{"formula": "C12H19NO4", "sg": "P21", "xc": "r2SCAN+rVV10 shifted to the HSE06 gap", "n(589 nm) at 35° from c": 1.59, "index of refraction along b at a wavelength of 589 nm": 1.72, "refractive index at 589 nm in a direction 47° from the a axis": 1.74}
{"formula": "C20H13BrO5", "sg": "P-1", "xc": "r2SCAN+rVV10 shifted to the HSE06 gap", "refractive index at 589 nm in a direction 31° from the a axis": 1.61, "principal refractive index at 589 nm (20° from b)": 2.03, "n(589 nm) at 38° from c": 2.33}